Ba2MnSbO6 (space group I4/mmm) was studied in HSE, where its computed VBM–CBM gap equals 1.69 eV.
Within HSE, LiMgWF6 (space group P-31c) is found to have a computed VBM–CBM gap of 3.89 eV.
Within HSE, LiAc2FeO6 (space group Fm-3m) is found to have a computed VBM–CBM gap of 2.57 eV.
Cs2N2Br (space group C2/m, monoclinic) was studied in HSE, where its computed VBM–CBM gap equals 1.20 eV.
W2FrO6 (space group I41/amd, tetragonal) was studied in HSE, where its computed VBM–CBM gap equals 0.00 eV.
Within r²SCAN, SrSnAs2O8 (space group C2/m, monoclinic) is found to have a computed VBM–CBM gap of 3.47 eV.
Within r2SCAN+rVV10, La6GeSb5 (space group C2/m, monoclinic) is found to have a computed VBM–CBM gap of 0.00 eV.
Within HSE, CrRaF6 (space group C2/m, monoclinic) is found to have a computed VBM–CBM gap of 3.12 eV.
Within HSE, WSc2CeO8 (space group Cmmm, orthorhombic) is found to have a computed VBM–CBM gap of 3.59 eV.
Ni3Se8 (space group R-3, rhombohedral) was studied in HSE, where its computed VBM–CBM gap equals 0.00 eV.
Within HSE, (H3O)Cr(H5O2)F5·2H2O (space group Pc, monoclinic) is found to have a computed VBM–CBM gap of 5.50 eV.
MnTe2S6 (space group C2/m, monoclinic) was studied in HSE, where its computed VBM–CBM gap equals 0.25 eV.
8H-BaMnO3 (space group P63/mmc) was studied in r2SCAN+U, where its computed VBM–CBM gap equals 2.29 eV.
TiFeMgO4 (space group P4122, tetragonal) was studied in HSE, where its computed VBM–CBM gap equals 2.48 eV.
Within HSE, C12H8FN3 (space group P-1, triclinic) is found to have a computed VBM–CBM gap of 3.24 eV.
Ac2AsH2Cl (space group P-3m1, trigonal) was studied in HSE, where its computed VBM–CBM gap equals 2.10 eV.
Mo3CsTe3 (space group P63/m, hexagonal) was studied in HSE, where its computed VBM–CBM gap equals 0.00 eV.
Within HSE, Pu4KS8 (space group C2/m, monoclinic) is found to have a computed VBM–CBM gap of 0.23 eV.
Within HSE, Nb3Se4S2 (space group P3m1, trigonal) is found to have a computed VBM–CBM gap of 0.00 eV.
In8AgMg5 (space group I-4, tetragonal) was studied in r²SCAN, where its computed VBM–CBM gap equals 0.00 eV.
Within HSE, Cs2GeI2Br4 (space group I4/mmm, tetragonal) is found to have a computed VBM–CBM gap of 0.92 eV.
K2Ac2Hf3O10 (space group I4/mmm) was studied in HSE, where its computed VBM–CBM gap equals 5.30 eV.
TiKHF6 (space group P1, triclinic) was studied in HSE, where its computed VBM–CBM gap equals 7.14 eV.
Within HSE, RaAm(PO4)2 (space group C2/c) is found to have a computed VBM–CBM gap of 2.03 eV.
Rb2ScInBr6 (space group R-3) was studied in HSE, where its computed VBM–CBM gap equals 3.16 eV.
Sr3BO3As (space group P63/mmc, hexagonal) was studied in HSE, where its computed VBM–CBM gap equals 2.78 eV.
Within HSE, TcP3 (space group Pnma, orthorhombic) is found to have a computed VBM–CBM gap of 0.94 eV.
Within HSE, FeSe2F2 (space group Cmmm, orthorhombic) is found to have a computed VBM–CBM gap of 0.00 eV.
TaMo2Se4S2 (space group R3m) was studied in HSE, where its computed VBM–CBM gap equals 0.00 eV.
GaBiTe (space group Pm, monoclinic) was studied in HSE, where its computed VBM–CBM gap equals 1.29 eV.
TiMoRe (space group Cmcm) was studied in r²SCAN, where its computed VBM–CBM gap equals 0.00 eV.
In2Sr3As4 (space group C2/m, monoclinic) was studied in HSE, where its computed VBM–CBM gap equals 0.70 eV.